DFT results

crystal	space group	system	method	remark	result
Hf3TaSn2	P-3m1	using the Ti3TaSn2 cell parameters	PET-OMAD-S (machine-learned potential)	-	c44 48.47 GPa; Poisson's ratio (Voigt–Reuss–Hill average) 0.360; vL (polycrystal) 4.566 km/s; polycrystalline transverse sound velocity 2.137 km/s; elastic-constant Debye temperature TD 274.8 K
TiAg5	P4/mmm	-	MACE-MPA-0 (machine-learned potential)	-	c44 42.71 GPa; Poisson's ratio (Voigt–Reuss–Hill average) 0.365; vL (polycrystal) 3.642 km/s; polycrystalline transverse sound velocity 1.679 km/s; elastic-constant Debye temperature TD 215.6 K
Ni2AgCuSn4	P-3m1	-	SevenNet-l3i5 (machine-learned potential)	-	c44 32.73 GPa; Poisson's ratio (Voigt–Reuss–Hill average) 0.368; vL (polycrystal) 3.643 km/s; polycrystalline transverse sound velocity 1.667 km/s; elastic-constant Debye temperature TD 208.2 K
MgGa6Al	P4/mmm	-	PET-OMat-S (machine-learned potential)	-	c44 5.61 GPa; Poisson's ratio (Voigt–Reuss–Hill average) 0.425; vL (polycrystal) 3.280 km/s; polycrystalline transverse sound velocity 1.186 km/s; elastic-constant Debye temperature TD 151.6 K
Ni3Zn2Sn	P-3m1	-	PET-OMat-S (machine-learned potential)	-	c44 29.37 GPa; Poisson's ratio (Voigt–Reuss–Hill average) 0.406; vL (polycrystal) 4.403 km/s; polycrystalline transverse sound velocity 1.748 km/s; elastic-constant Debye temperature TD 248.8 K
Ag5CuO2Te	P4/mmm	-	MACE-MPA-0 (machine-learned potential)	-	c44 0.79 GPa; Poisson's ratio (Voigt–Reuss–Hill average) 0.461
Sc2RuIr	Fm-3m	-	DFT-PBEsol	-	c44 72.58 GPa; Poisson's ratio (Voigt–Reuss–Hill average) 0.300; vL (polycrystal) 5.297 km/s; polycrystalline transverse sound velocity 2.829 km/s; elastic-constant Debye temperature TD 373.2 K
SmAlH6	R-3m	-	PET-OMat-S (machine-learned potential)	-	c44 31.90 GPa; Poisson's ratio (Voigt–Reuss–Hill average) 0.223; vL (polycrystal) 5.693 km/s; polycrystalline transverse sound velocity 3.400 km/s; elastic-constant Debye temperature TD 539.4 K
Cd2Hg2STe3	P3m1	-	MACE-MPA-0+D3(BJ) (machine-learned potential)	-	c44 8.92 GPa; Poisson's ratio (Voigt–Reuss–Hill average) 0.372; vL (polycrystal) 2.929 km/s; polycrystalline transverse sound velocity 1.323 km/s; elastic-constant Debye temperature TD 138.7 K
CoPdSe3	R3c	-	PET-OMAD-S (machine-learned potential)	-	c44 42.78 GPa; Poisson's ratio (Voigt–Reuss–Hill average) 0.354; vL (polycrystal) 4.625 km/s; polycrystalline transverse sound velocity 2.199 km/s; elastic-constant Debye temperature TD 282.3 K
Nb3CrAl2C2	P3m1	-	PET-OMat-S (machine-learned potential)	-	c44 126.1 GPa; Poisson's ratio (Voigt–Reuss–Hill average) 0.232; vL (polycrystal) 7.014 km/s; polycrystalline transverse sound velocity 4.145 km/s; elastic-constant Debye temperature TD 567.7 K
YScAu2Si2	P3m1	-	PET-MAD-S 1.6 (machine-learned potential)	-	c44 63.61 GPa; Poisson's ratio (Voigt–Reuss–Hill average) 0.285; vL (polycrystal) 4.514 km/s; polycrystalline transverse sound velocity 2.477 km/s; elastic-constant Debye temperature TD 307.8 K
Ca3Mg6Sb2NAs3	P31m	-	PET-MAD-S 1.6 (machine-learned potential)	-	c44 29.03 GPa; Poisson's ratio (Voigt–Reuss–Hill average) 0.216; vL (polycrystal) 4.900 km/s; polycrystalline transverse sound velocity 2.949 km/s; elastic-constant Debye temperature TD 336.1 K
Fe2Ag3Ge	P63/mmc	-	SevenNet-l3i5 (machine-learned potential)	-	c44 20.59 GPa; Poisson's ratio (Voigt–Reuss–Hill average) 0.399; vL (polycrystal) 3.290 km/s; polycrystalline transverse sound velocity 1.351 km/s; elastic-constant Debye temperature TD 177.2 K
V4Nb3	R-3m	-	MACE-MPA-0 (machine-learned potential)	doubtful: it relaxed to a cell whose proportions differ from the given one's by over 8%	c44 36.68 GPa; Poisson's ratio (Voigt–Reuss–Hill average) 0.405; vL (polycrystal) 5.270 km/s; polycrystalline transverse sound velocity 2.109 km/s; elastic-constant Debye temperature TD 284.4 K
Be3ZnSTe3	R3m	-	PET-OMat-S (machine-learned potential)	-	c44 32.59 GPa; Poisson's ratio (Voigt–Reuss–Hill average) 0.238; vL (polycrystal) 4.688 km/s; polycrystalline transverse sound velocity 2.747 km/s; elastic-constant Debye temperature TD 323.4 K
Fe2PtMn3Ni2	R3m	-	PET-OMat-S (machine-learned potential)	-	c44 61.71 GPa; Poisson's ratio (Voigt–Reuss–Hill average) 0.254; vL (polycrystal) 4.706 km/s; polycrystalline transverse sound velocity 2.701 km/s; elastic-constant Debye temperature TD 390.8 K
Ge3Si6C	R3m	-	PET-OMAD-S (machine-learned potential)	-	c44 44.96 GPa; Poisson's ratio (Voigt–Reuss–Hill average) 0.271; empirical Vickers hardness estimate 7.358 GPa; vL (polycrystal) 6.609 km/s; polycrystalline transverse sound velocity 3.706 km/s; elastic-constant Debye temperature TD 463.1 K
Zr6SiSb2	P-62m	-	PET-OMAD-S (machine-learned potential)	-	c44 66.15 GPa; Poisson's ratio (Voigt–Reuss–Hill average) 0.298; vL (polycrystal) 4.949 km/s; polycrystalline transverse sound velocity 2.654 km/s; elastic-constant Debye temperature TD 319.5 K
Au2InSn4	R-3m	-	PET-OMAD-S (machine-learned potential)	-	c44 10.09 GPa; Poisson's ratio (Voigt–Reuss–Hill average) 0.447; vL (polycrystal) 2.727 km/s; polycrystalline transverse sound velocity 0.847 km/s; elastic-constant Debye temperature TD 98.03 K
ordered Mg0.25Zn0.75S	P-43m	-	HISS	-	c44 44.77 GPa; Poisson's ratio (Voigt–Reuss–Hill average) 0.315; vL (polycrystal) 5.773 km/s; polycrystalline transverse sound velocity 2.999 km/s; elastic-constant Debye temperature TD 366.4 K
Ba2AuO2I	R-3m	-	MACE-MPA-0 (machine-learned potential)	-	c44 9.86 GPa; Poisson's ratio (Voigt–Reuss–Hill average) 0.354; vL (polycrystal) 3.096 km/s; polycrystalline transverse sound velocity 1.470 km/s; elastic-constant Debye temperature TD 158.6 K
CdMg3S3Te	R3m	-	PET-OMat-S (machine-learned potential)	-	c44 14.84 GPa; Poisson's ratio (Voigt–Reuss–Hill average) 0.341; vL (polycrystal) 4.653 km/s; polycrystalline transverse sound velocity 2.288 km/s; elastic-constant Debye temperature TD 257.1 K
CdZn4SeTe4	Cm	-	SevenNet-l3i5 (machine-learned potential)	-	c44 15.51 GPa; Poisson's ratio (Voigt–Reuss–Hill average) 0.320; vL (polycrystal) 3.503 km/s; polycrystalline transverse sound velocity 1.802 km/s; elastic-constant Debye temperature TD 194.2 K
Fe3Ni	R-3m	-	EAM (force field)	-	c44 55.55 GPa; Poisson's ratio (Voigt–Reuss–Hill average) 0.324; vL (polycrystal) 5.541 km/s; polycrystalline transverse sound velocity 2.827 km/s; elastic-constant Debye temperature TD 416.0 K
Zn3SeTe2	I-4m2	-	PET-MAD-S 1.6 (machine-learned potential)	-	c44 35.59 GPa; Poisson's ratio (Voigt–Reuss–Hill average) 0.276; vL (polycrystal) 3.932 km/s; polycrystalline transverse sound velocity 2.186 km/s; elastic-constant Debye temperature TD 243.1 K
Cd3Mg2Se4Te	R3m	-	PET-OMAD-S+D3(BJ) (machine-learned potential)	-	c44 10.41 GPa; Poisson's ratio (Voigt–Reuss–Hill average) 0.387; vL (polycrystal) 3.652 km/s; polycrystalline transverse sound velocity 1.568 km/s; elastic-constant Debye temperature TD 174.6 K
hR24-tungsten triboride	-	-	PET-OMat-S (machine-learned potential)	-	c44 245.8 GPa; Poisson's ratio (Voigt–Reuss–Hill average) 0.197; vL (polycrystal) 7.863 km/s; polycrystalline transverse sound velocity 4.832 km/s; elastic-constant Debye temperature TD 756.6 K
TlCrF6	R-3	-	DFT-PBEsol	-	c44 39.92 GPa; max. atomic spin moment ms 2.408 μB; Poisson's ratio (Voigt–Reuss–Hill average) 0.192; vL (polycrystal) 3.183 km/s; polycrystalline transverse sound velocity 1.965 km/s; elastic-constant Debye temperature TD 270.6 K
Fe3Pt4Cu	P4/mmm	-	SevenNet-l3i5 (machine-learned potential)	-	c44 66.09 GPa; Poisson's ratio (Voigt–Reuss–Hill average) 0.394; vL (polycrystal) 4.362 km/s; polycrystalline transverse sound velocity 1.826 km/s; elastic-constant Debye temperature TD 255.1 K
LaPtAlO6	P312	-	MACE-MPA-0 (machine-learned potential)	-	c44 49.68 GPa; Poisson's ratio (Voigt–Reuss–Hill average) 0.341; vL (polycrystal) 5.478 km/s; polycrystalline transverse sound velocity 2.693 km/s; elastic-constant Debye temperature TD 381.2 K
Hf2PtNiGe2	R3m	using the Ti2PtNiGe2 cell parameters	MACE-MPA-0 (machine-learned potential)	-	c44 73.28 GPa; Poisson's ratio (Voigt–Reuss–Hill average) 0.365; vL (polycrystal) 5.269 km/s; polycrystalline transverse sound velocity 2.426 km/s; elastic-constant Debye temperature TD 318.4 K